First-principles data

## bare C54-TiSi2(001), N atom (bonded to 3 F, and to Ti of the surface) of intact adsorbed NF3, coverage 0.64 per nm²
PBEsol ΔSCF on r2SCAN+rVV10 geometries results
remark: not checked against measurements; the thin slab distorts; the surface is metastable, as it has a lower form; at best metastable, as a reacted form is lower
ΔE_B(N 1s) relative to N bound to 3 F in NF₃(g), with the adsorbate-free work function φ added to the Fermi-referenced E_B: -5.32 eV

## elementary step TiF₂* → TiF* + F* at the Si/Ti-terminated (0001) surface of Ti₅Si₃
harmonic transition-state theory on optB88-vdW//rev-vdW-DF2 results
remark: the same calculation in rev-vdW-DF2 missed its lab check on barriers; the program warned about an electronic state; its magnetic state may differ from rev-vdW-DF2's
log10(k_f/s⁻¹) at 200 °C: 5.5
log10(k_f/s⁻¹) at 300 °C: 6.8
log10(k_f/s⁻¹) at 400 °C: 7.7
log10 of the reverse rate constant in s⁻¹ at 300 °C, per site at unit coverages: 4.4

## the gas-phase reaction Al(CH3CH(CH2)CH3)2(N(CH3)2) → AlH(CH3CH(CH2)CH3)(N(CH3)2) + CH3C(CH2)CH3
ωB97M-V//PBE0-D3(BJ) results
remark: this method missed its lab check on main-group barriers
enthalpy of activation at 298 K for a single step: 134.5 kJ mol⁻¹

## anation of [Ce(H₂O)₈]³⁺ by NO₃⁻ in aqueous medium to yield [Ce(NO₃)(H₂O)₇]²⁺ and H₂O, ligand, in any protonation state: nitrate
r2SCAN-D4/SMD//B3LYP-D4 with 12 explicit outer waters results
remark: the same calculation in ωB97M-V/SMD missed its lab check; the method's mean absolute error on like measurements is 1.9 log units; Ce's f orbital was held fixed, which can move it by several kJ/mol
log stability constant (log₁₀ K) at 25 °C: 0.1

## a-HfO₂/a-InGaZn₄O₇ interface with a nearby oxygen vacancy, z = 2.7 Å into amorphous InGaZn₄O₇, with z = 0 at interface 1
HSE06 results
remark: one site in one model; shallow levels aren't counted; includes a wider rearrangement of the stack; a lower structure may be missing
most stable charge state over the full E_F range of the a-InGaZn₄O₇ bandgap: 2 e

## surface-hydroxylated m-HfO₂(-111) (2.3 OH_t and 2.3 OH_br per nm²), C atom (in C8H13HfO; bonded to H, 2 C and Hf; one of 4 alike) of the adsorbed product of the step O-H* + Hf(MeCp)2Me(OMe) → O-Hf(MeCp)Me(OMe)* + MeCpH, θ = 0.76 nm⁻²
r2SCAN ΔSCF on r2SCAN+rVV10 geometries results
remark: its lab check passed, but had no case like this; the product may have lower forms
C 1s core-electron binding energy (CEBE) from the adsorbate-free substrate's vacuum level on a scale anchored to one measured line: 289.56 eV

## SrAu₃Al₂ in Pnma, orthorhombic, crystal structure from r²SCAN, cell edges b, c, a in order of increasing length
HSE06 results
mean Fermi velocity v_F: 5.69 ×10⁵ m/s

## OH⁺ formation by elimination of neutral MgF from gas-phase MgF(OH)⁺
ωB97M-V//ωB97X-D3(BJ) results
remark: not checked against measurements
dissociation energy at 0 K: 6.81 eV

## layered hexagonal (held flat) Al0.75Sc0.25N with Ga on 8.33% of the cation sites, clamped to the wurtzite phase's (0001) plane at -3% biaxial strain, one quasi-random Al32Sc12Ga4N48 cell
HSE06 on r2SCAN+rVV10 geometries results
remark: not checked against measurements
valence band maximum relative to that of the wurtzite film, aligned at the anions: 1.45 eV
lowest unoccupied level with respect to that of the wurtzite film, using the anions for alignment: -0.29 eV

## undoped tetragonal Hf₀.₂₅Zr₀.₇₅O₂ (P42/nmc) with charge-uncompensated vacancies on 1.56% of O sites, fully relaxed Zr₂₄Hf₈O₆₃ supercell, one special quasi-random structure
LDA results
remark: not checked against measurements
calculated E_g (counting any defect levels): 1.1 eV

## gas-phase ligand-exchange reaction SiH₂Cl₂ + Al(C₂H₅)₃ → SiHCl₂CH₂CH₃ + AlH(C₂H₅)₂
r2SCAN-D4//ωB97X-D3(BJ) results
remark: not checked against measurements
activation enthalpy at 298 K relative to the separated reactants on the singlet surface: 41.9 kJ mol⁻¹

## the reaction CHCH(C)O* → CHCHO* + C* on Mo(111)
harmonic transition-state theory on optB88-vdW//rev-vdW-DF2 results
remark: the same calculation in rev-vdW-DF2 missed its lab check on barriers
log10(k_f/s⁻¹) at 200 °C: 3.7
log10(k_f/s⁻¹) at 300 °C: 5.4
log10(k_f/s⁻¹) at 400 °C: 6.6
log10 of the reverse rate constant in s⁻¹ at 300 °C, per site at unit coverages: 5.1

## electron ionization of gaseous Mo(CO)(NH₃) with neutral loss of Mo(CO) to leave NH₃⁺ and 2 free electrons
ωB97M-V//ωB97X-D3(BJ) results
remark: not checked against measurements
0 K thermochemical limit for the reaction: 11.23 eV

## InGaZnO₄ (amorphous), O atom (bonded to 3 In and 1 Zn; 3.48 Å from the defect) at an O vacancy holding one H (charge -1; as H on metal; the missing O was bonded to 2 In and 1 Zn; nearest metals In at 1.9 Å, Zn at 2.2 Å, In at 2.2 Å, Ga at 3.3 Å and Ga at 3.6 Å)
LAK on r2SCAN geometries results
remark: such values missed their lab check; a learned potential made the glass; it may ionize in a larger cell; metals trap two of the electrons, and in HSE06 such forms are almost never as stable as charge +1; includes a lasting rearrangement of the glass
C_Q (e²qQ/h) of ¹⁷O: -2.39 MHz

## the gas-phase oxidative addition Ir(C2H4)(acac) + H2O → IrH(C2H4)(acac)(OH), acac: acetylacetonate
ωB97X-D3(BJ) results
Ir partial charge in the first reactant (Hirshfeld scheme): 0.18 e
bond distance d(O–H) (reactant 2, reacting bond): 0.96 Å
Mayer's bond order for the reacting oxygen-hydrogen bond in the second-listed reactant: 1.00
Hirshfeld partial charge on the O atom of the second reactant: -0.33 e

## gaseous In(NH2)2⁻, singlet, anion of: diamidoindium
ωB97X-D3(BJ) results
indium–nitrogen distance (centre to ligand): 2.158 Å
N–In–N valence angle: 92 degrees